{"formula": "hexagonal BaPd5", "sg": "P6/mmm, No. 191", "case": "gold at the palladium position (Au_Pd) (8-fold site), on 1 of 30 sublattice sites", "xc": "PET-OMat-S (machine-learned potential)", "substitutional energy [eV]": -0.43}